Calculated properties

anatase TiO2 (space group I41/amd), Sn on Ti's site, net spin 1 μB at charge +1 and 0 μB at charge 0
functional: r2SCAN meta-GGA
remark: one charge would lose its carrier to a band; the host itself traps this carrier about as well; this method missed its lab check
(+/0) thermodynamic transition level above the valence band edge: -0.03 eV
(+/0) thermodynamic transition level below the conduction band edge: 2.55 eV

tetragonal PbTiO3 (space group P4mm), N on O's site, on the 2c site with 2 Ti neighbours at a mean 1.97 Å
functional: HSE06 hybrid DFT
remark: an unsure finite-size correction; the host's gap is unsure; not checked against measurements
(5+/2+) thermodynamic transition level above the valence band edge: 0.48 eV
(5+/2+) thermodynamic transition level below the conduction band edge: 2.64 eV

alpha-quartz germanium dioxide, defect pair of aluminum at the germanium position and yttrium at the germanium position, most stable geometry for each charge state
functional: HSEsol
remark: the pair may not be bound; not checked against measurements
(-/2-) thermodynamic transition level above the valence band edge: 3.20 eV
∂(ε(-1/-2) − E_VBM)/∂P: -36 meV/GPa
pressure coefficient of the energy separation from the (-1/-2) level up to the CBM: 81 meV/GPa

bixbyite yttrium oxide, nickel at the yttrium position, Y sublattice position coordinated by 6 O atoms, mean separation 2.28 Å, total spin magnetization 2 μB (charge state -1), 1 μB (charge state -2), metastable state of the -1 defect
functional: HSE06 hybrid DFT
(-/2-) thermodynamic transition level above the valence band edge: 4.42 eV
(-/2-) thermodynamic transition level below the conduction band edge: 1.24 eV

alpha-molybdenum trioxide (space group Pnma), boron at the molybdenum position
functional: r2SCAN+rVV10 with HSE06 band edges
remark: the host's gap is unsure; the carriers probably lie mostly on the host's atoms
(-/3-) thermodynamic transition level above the valence band edge: 2.55 eV
(-/3-) thermodynamic transition level below the conduction band edge: 0.70 eV

cristobalite-like GeSe2 (space group I-42d), Sr on Ge's site
functional: HSE06 hybrid DFT
remark: the host's gap may be too narrow
(2+/0) thermodynamic transition level above the valence band edge: 0.49 eV
(2+/0) thermodynamic transition level below the conduction band edge: 1.96 eV
(0/2-) thermodynamic transition level above the valence band edge: 1.42 eV
(0/2-) thermodynamic transition level below the conduction band edge: 1.02 eV

interstitial Co in amorphous GeS2, ensemble mean over amorphous models, lowest-energy site in each
functional: r2SCAN meta-GGA
remark: not checked against measurements; a learned potential made the glass; the guest binds to a flaw of the glass in some cells; charge or spin leaves the guest in some cells
(+/0) thermodynamic transition level above the valence band edge: 0.08 eV

Si substituting for Se in free-standing monolayer 1T-HfSe2
functional: dielectric-dependent range-separated hybrid r2SCAN
remark: such values missed their lab check
(-/2-) thermodynamic transition level above the valence band edge: 1.56 eV
(-/2-) thermodynamic transition level below the conduction band edge: 0.50 eV
absolute (-1/-2) transition level (vacuum level = 0): -4.94 eV

zinc-blende CdTe (space group F-43m), Ni on Cd's site, net spin 2 μB at charge 0 and 1 μB at charge -1
functional: HISS
remark: this method missed its lab check
(0/-) thermodynamic transition level above the valence band edge: 1.17 eV
(0/-) thermodynamic transition level below the conduction band edge: 0.68 eV
observed: CdTe (F-43m): defect level below the conduction band = 0.92 eV (for Ni, deep acceptor, Cd site)

Al7InN8 (space group Cm), magnesium at the aluminum position, ordered alloy, Wyckoff position 2a, coordinated by 4 N at an average distance of 1.91 Å
functional: DD-RSH-CAM
remark: this method missed its lab check
(+/0) thermodynamic transition level above the valence band edge: 0.45 eV
(+/0) thermodynamic transition level below the conduction band edge: 4.77 eV

ordered inverse spinel zinc orthostannate (space group P4122), interstitial silver atom
functional: DD-RSH-CAM
remark: a lower state may be missing; less sure for a partly filled d or f shell; the carriers may be the host's own; a charge may not be stable; the host's gap may be too wide; the guest may have taken a host atom's site; this method missed its lab check
(4+/3+) thermodynamic transition level above the valence band edge: 0.56 eV
(4+/3+) thermodynamic transition level below the conduction band edge: 4.22 eV

extra cobalt atom in sp² amorphous BN, ensemble mean over amorphous models, lowest-energy site in each
functional: r2SCAN meta-GGA
remark: not checked against measurements; the glass is a bond-switching model
(2+/+) thermodynamic transition level above the valence band edge: 0.61 eV